The band of the Rh-C stretch of CH2 bonded to C and Rh (one mode per cell) at the reacting site after the step ZnEt2 → ZnEt* + Et* on bare Rh(111) surface (computational cell 1.0 nm² in area) was studied in rev-vdW-DF2 (remark: the product may have lower forms), where its mean internuclear distance r of the bonds taking part in the stretch equals 2.099 Å.
Ti on B's site in cubic BAs (F-43m) (net spin 0 μB at charge +1 and 1 μB at charge 0, in a metastable form at charge +1) was studied in r2SCAN + one-dimensional multiphonon theory with HSE06 coupling (remark: other routes probably dominate; such values missed their lab check badly, and real capture can be far faster), where its hole-capture cross section of the 0 charge state at 300 K, direct multiphonon process equals 2.4e-22 cm².
a Si vacancy close to the SiO2/strained Si0.5Ge0.5(001) interface (in-plane lattice constant of Si) (in the Si0.5Ge0.5, 7.9 Å away from interface 1, site bonded to 2 germanium and 2 silicon atoms) was studied in DFT-r2SCAN (remark: one site in one model; the defect moves or rebonds away from this site; the same calculation in HSE06 missed its lab check), where its U_eff (q = -2) equals 0.48 eV and its U_eff (q = -3) equals 0.17 eV.
A Ga atom (bonded to 4 O at 1.83 to 1.96 Å) in Ga2O3 with an amorphous structure (undefected host, quenched structure no. 5) was studied in r2SCAN with semicore states (remark: such values missed their lab check; a learned potential made the glass), where its quadrupole interaction constant C_Q of the ⁷¹Ga nucleus equals 24.1 MHz.
regular Si-O bond near the a-HfO2/a-SiO2 interface (1.3 Å into the amorphous SiO2 from interface 1, total charge 0, reaction: among the atoms of Si-O + NH3, a step that breaks Hf-O, Hf-O, Si-O, Si-N and N-H and forms Si-N and O-H) was studied in HISS (remark: one path at one site in one model; may include a change elsewhere in the stack; not checked against measurements), where its energy of reaction (final minus initial state) equals 0.36 eV.
A Ga atom (bonded to 5 O; 2.15 Å from the defect) at an O vacancy holding one H (charge -1; as H on metal; the missing O was bonded to 1 Ga and 3 Zn; nearest metals Zn at 1.7 Å, Zn at 1.9 Å, Ga at 2.2 Å, Zn at 2.6 Å and Ga at 3.2 Å) in a-GaZnO (Ga:Zn = 1:1) was studied in LAK on r2SCAN geometries (remark: such values missed their lab check; a learned potential made the glass; metals trap two of the electrons), where its quadrupole interaction constant C_Q of the ⁷¹Ga nucleus equals -4.6 MHz.
Within PBEsol on r2SCAN geometries, substitutional tin on the aluminum site in cubic AuAl2 (Fm-3m) (element-rich limits at μ_i = μ_i(pure element) or where a vacancy formation energy reaches zero, other compounds neglected) (remark: not checked against measurements) is found to have a defect formation energy of dissolved Sn, Au-rich chemical potentials, bulk Sn reference of 0.12 eV and a defect formation energy of dissolved Sn, Al-rich chemical potentials, bulk Sn reference of 0.80 eV.
Within LAK on r2SCAN geometries, a Ga atom (bonded to 4 O; 2.79 Å from the defect) at an O vacancy holding one H (charge +1; as H on metal; the missing O was bonded to 1 In and 2 Ga; nearest metals Ga at 1.6 Å, In at 2.5 Å, Ga at 2.8 Å, Ga at 2.8 Å and In at 3.2 Å) in a-In–Ga–Zn–O with cation ratio In:Ga:Zn = 2:3:1 (remark: such values missed their lab check; a learned potential made the glass; includes a lasting rearrangement of the glass; the sign means little, as η is near 1) is found to have a quadrupole interaction constant C_Q of the ⁷¹Ga nucleus of -9.4 MHz.
Within r2SCAN+rVV10, a CaI2 bilayer with antiparallel layers shifting laterally from AbC AcB to AbC BaC stacking order (site order: bottom to top, uppercase = anion) (remark: this method missed its lab check) is found to have a shear domain wall width (Frenkel-Kontorova model) of 3.09 nm.
Within DFT-r2SCAN, a Ga atom (bonded to 5 O; 3.78 Å from the defect) at an O vacancy holding one H (charge +1; as H on metal; the missing O was bonded to 4 In; nearest metals In at 2.0 Å, In at 2.5 Å, In at 2.6 Å, In at 3.4 Å and In at 4.2 Å) in a-In–Ga–Zn–O with cation ratio In:Ga:Zn = 10:1:1 (remark: such values missed their lab check; a learned potential made the glass) is found to have a quadrupole interaction constant C_Q of the ⁷¹Ga nucleus of 24.0 MHz and a quadrupolar asymmetry of 0.82.
An O atom (bonded to 1 Ga and 3 Zn at 1.88 to 2.17 Å) in a-GaZnO (Ga:Zn = 1:2) (undefected host, quenched structure no. 3) was studied in r2SCAN with semicore states (remark: such values missed their lab check; a learned potential made the glass), where its C_Q(¹⁷O) equals 4.88 MHz.
Within optB88-vdW//rev-vdW-DF2, the reaction SiCl4* → SiCl3* + Cl* on Si-terminated MnP-type RhSi(011) (axes b < a < c) precovered with 20.2 Rh per nm² (1.58 nm² cell) (remark: the same calculation in rev-vdW-DF2 missed its lab check on clean surfaces' barriers; the saddle is mainly another motion than the bond's breaking) is found to have an activation barrier relative to the adsorbed reactant of 0.18 eV and an E_TS − E(gas-phase reactant) of -0.70 eV.
Substitutional copper on the zinc site next to substitutional sulfur on the oxygen site in ZnO (charge +1, spin 1, about Cs symmetry, nucleus: O with 1 Cu at 1.88 Å and 3 Zn at 1.98 to 2.02 Å, 1.88 Å from the atom with the most spin, mean of 2 alike) was studied in DFT-HSE06, where its p-orbital spin population in the atom's PAW sphere equals 0.133 electrons.
Within collision-limit rate theory on PBE0-D3(BJ)//ωB97X-D3(BJ), the gas-phase ligand exchange ScCp2Cl + GeH4 → ScHCp2 + GeH3Cl (remark: not checked against measurements; no saddle was found, and the real rate may be far lower) is found to have an upper bound on log10(k_∞/cm³ molecule⁻¹ s⁻¹) at 100 °C of -30.0, an upper bound on log10(k_∞/cm³ molecule⁻¹ s⁻¹) at 200 °C of -25.5, an upper bound on log10(k_∞/cm³ molecule⁻¹ s⁻¹) at 300 °C of -22.5 and an upper bound on log10(k_∞/cm³ molecule⁻¹ s⁻¹) at 400 °C of -20.4.
the gas-phase dissociative ionization e⁻ + MgPhCl → MgPh⁺ + Cl + 2 e⁻ was studied in PBE0-D3(BJ)//ωB97X-D3(BJ) (remark: not checked against measurements), where its E_th (thermochemical, 0 K) equals 11.35 eV.
Within r2SCAN molecular dynamics, the recoil ejection of O from the surface of bare hexagonal La2O3(0001) (outermost O atom with 3 O-La bonds to the surface, 10.56 eV recoil along the outward surface normal, 1.20 nm² cell, 0 K, single trajectory) is found to have a potential energy change at 48.08 fs of 8.33 eV and a potential energy change at 57.44 fs of 8.61 eV.
A Zn atom (bonded to 2 C, and to O and Hf of the surface) of intact adsorbed ZnMe2 on hydroxylated monoclinic HfO2(-111), with 2.3 terminal OH and 2.3 bridging OH per nm² (coverage 0.76 per nm²) was studied in HSE06 ΔSCF on r2SCAN+rVV10 geometries (remark: its lab check passed, but had no case like this; its calibration, in a metal, may not carry over), where its Zn 2p3/2 core ionization energy (relative to the vacuum level of the surface with no adsorbate, calibrated using one experimental peak) equals 1026.82 eV.
Interstitial H in zinc-blende AlAs (F-43m) (net spin 0 μB at charge +1 and 1 μB at charge 0) was studied in HISS (remark: one charge is never the lowest (negative U); one vibration describes it poorly; such barriers missed their lab check, and real ones can be far lower), where its classical thermal barrier for hole capture from the 1D configuration-coordinate model, starting charge state 0 equals 0.00 eV.
Within r2SCAN ΔSCF on r2SCAN+rVV10 geometries, an F atom (in F3S; bonded to S; F-S 1.60 Å) of reacted SF6 (split into F3S (on Ge), F (on Ge) and 2 × F (on Si)) on buckled-dimer Si0.5Ge0.5(100)p(2×2) surface without adsorbates (adsorbed at a surface density of 0.82 × 10¹⁴ per cm²) (remark: not checked against measurements; one random arrangement of the alloy; other products may be lower; less sure, as electrons probably drifted into a level that the hole pulls down) is found to have a F 1s core-electron binding energy shift (ΔCEBE) relative to F bound to S in an isolated SF6 molecule of -3.83 eV and a final-state term of ΔBE(F 1s) vs. gas-phase SF6 (reference F bonded to S) of -3.05 eV.
cubic BN (F-43m) doped with Zn on 1.56% of the B sites (1.3×10²¹ cm⁻³) (neutral dopants arranged periodically, fixed undoped r2SCAN cell, without spin-orbit interaction) was studied in HSE06 on r2SCAN geometries (remark: not checked against measurements; unreliable, as the coarse k-mesh may polarize the carriers falsely; its carriers are neither clearly free nor bound), where its energy of the minority-spin conduction band edge relative to the majority-spin edge equals 0.005 eV.
Substitutional carbon on the oxygen site next to substitutional yttrium on the zirconium site in baddeleyite (ZrO2) (charge +2, spin 1/2, on the O site with 3 Zr at a mean 2.09 Å, about C1 symmetry, nucleus: Zr with 6 O at 2.04 to 2.32 Å and 1 C at 2.54 Å, 2.54 Å from the atom with the most spin) was studied in PBEsol on HSE06 geometries (remark: the isotropic part lacks core polarization), where its axial hyperfine parameter b of ⁹¹Zr (defined by A∥ = a + 2b) equals -7.30 MHz.
Within transition-state theory with Eckart tunneling on PBE0-D3(BJ)//ωB97X-D3(BJ), the gas-phase protolysis B(CH3)3 + CH3CH2OH → B(CH3)2(OCH2CH3) + CH4 (remark: the same calculation in ωB97M-V missed its lab check on rates) is found to have a log₁₀ of the second-order rate constant (cm³ molecule⁻¹ s⁻¹) in the infinite-pressure limit at 100 °C of -24.8, a log₁₀ of the second-order rate constant (cm³ molecule⁻¹ s⁻¹) in the infinite-pressure limit at 200 °C of -22.8, a log₁₀ of the second-order rate constant (cm³ molecule⁻¹ s⁻¹) in the infinite-pressure limit at 300 °C of -21.4 and a log₁₀ of the second-order rate constant (cm³ molecule⁻¹ s⁻¹) in the infinite-pressure limit at 400 °C of -20.4.
The etch step (*N)2(*NH)Si(OH) + H2O(g) + NH3(g) → (*N)(*NH)Si(OH)2 + *NH + NH3(g) (H2O breaking the Si-N back bond (to *N), with NH3 as the proton's relay) on NH2/NH-terminated β-Si3N4(0001) (6.0 NH2/nm², 6.0 NH/nm²) (simulation box with 1.50 nm² in-plane area) was studied in rev-vdW-DF2//r2SCAN+rVV10 (remark: r2SCAN+rVV10 missed its lab check on barriers), where its activation barrier relative to the adsorbed reactants equals 2.27 eV, its relative TS energy (separated reactants = 0) equals 1.36 eV, its reverse activation energy relative to the adsorbed products equals 0.61 eV and its overall activation energy (maximum energy rise from any state to any later state, desorption included) equals 2.27 eV.
Within RPBE//rev-vdW-DF2, Hf(NH2)(HF)F3 adsorbed on the Hf/N-terminated HfN(100) surface (remark: the same calculation in rev-vdW-DF2 missed its lab check; some starts fell apart, so it may be short-lived) is found to have an energy of formation from Hf(s), HF(g), NH3(g) and H2(g) of -7.72 eV.
Substitutional hafnium on the magnesium site in tetragonal MgZnSe2 (P-4m2) (atomically ordered alloy) was studied in r2SCAN+rVV10 with HSE06 band edges (remark: spin-orbit coupling matters here, and is left out; less sure for a partly filled d or f shell; the host's gap may be too narrow), where its (2+/1+) charge transition level above the VBM equals 1.99 eV, its (2+/1+) charge transition level below the CBM equals 0.96 eV, its (1+/0) charge transition level above the VBM equals 2.65 eV and its donor ionization energy (1+/0) equals 0.29 eV.
A Zn atom (bonded to 4 O; 3.81 Å from the defect) at an O vacancy with one H 2.2 Å away (charge -1; as H on metal; the missing O was bonded to 2 Ga and 1 Zn; the metals nearest to the vacant site are Ga at 1.6 Å, Ga at 1.7 Å, Zn at 2.4 Å, Ga at 3.0 Å and Ga at 3.1 Å) in amorphous Ga-Zn oxide (Ga:Zn = 5:1) was studied in LAK on r2SCAN geometries (remark: such values missed their lab check; a learned potential made the glass; metals trap two of the electrons), where its ⁶⁷Zn C_Q equals 33.4 MHz.
Within DFT-HSE06, substitutional germanium on the silicon site next to a sodium interstitial in quartz (SiO2) (P3221) (total magnetization (μB): 0 for q = +1, 1 for q = 0, metastable minimum for q = 0) (remark: one charge is never the lowest (negative U); such values missed their lab check) is found to have an E_rel (q = +1, from the q = 0 geometry) of 2.55 eV, a Huang–Rhys factor S for relaxation in charge state +1 from the geometry of charge state 0 of 85, an energy of the effective phonon mode at charge +1, 1D configuration coordinate for the +1/0 transition of 27 meV, an energy of the effective phonon mode at charge 0, 1D configuration coordinate for the +1/0 transition of 30 meV and a luminescence band width at 0 K for capture of a hole by the defect with charge 0 of 0.72 eV.
Within LAK on r2SCAN geometries, an O atom (bonded to 3 In and 1 Ga at 1.88 to 2.56 Å) in a-InGaO (In:Ga = 1:1) (undefected host, quenched structure no. 7) (remark: such values missed their lab check; a learned potential made the glass) is found to have a C_Q(¹⁷O) of 3.54 MHz.
An In atom (bonded to 5 O; to 6 O without the defect; 2.25 Å from the defect) at an O vacancy holding two H (charge +2; as one H on metal and a hydroxyl; the missing O was bonded to 3 In and 1 Zn; nearest metals Zn at 1.9 Å, In at 2.1 Å, In at 2.2 Å, Ga at 3.7 Å and In at 3.8 Å) in a-In–Ga–Zn–O with cation ratio In:Ga:Zn = 2:1:2 was studied in LAK on r2SCAN geometries (remark: such values missed their lab check, which had only other elements; a learned potential made the glass), where its C_Q (e²qQ/h) of ¹¹⁵In equals 191 MHz.
Sc adatom on a free-standing 1H-MoSe2 monolayer with a V_Se2 column vacancy (top and bottom Se of the same column missing) was studied in HSE06+rVV10 on r2SCAN+rVV10 geometries (remark: not checked against measurements; leaving the opening costs more), where its activation energy for penetration of the sheet from the site where it lands equals 1.64 eV.
gaseous IrOCl4 (name: tetrachlorooxoiridium) was studied in G0W0@ωB97X-D3(BJ)//ωB97X-D3(BJ) (remark: not checked against measurements), where its binding energy of occupied level 19, counted from the highest, with levels of like energy grouped equals 24.8 eV, its binding energy of occupied level 20, counted from the highest, with levels of like energy grouped equals 26.4 eV, its binding energy of occupied level 21, counted from the highest, with levels of like energy grouped equals 30.8 eV and its binding energy of occupied level 22, counted from the highest, with levels of like energy grouped equals 31.9 eV.
Within RPBE on r2SCAN geometries, one impact of a neutral 25 eV Cl atom on Br-terminated Si(100)-(2×1) (one Br per dimer atom) (normal-incidence trajectory, lateral offset 0.93 Å from Br (2.1 Å above top) and 0.70 Å from Si (at top), T = 0 K) (remark: not checked against measurements; one trajectory, not a mean) is found to have a lasting energy change of the relaxed slab holding the Cl and whatever left it, at rest, relative to the untouched slab and the free projectile of 3.09 eV.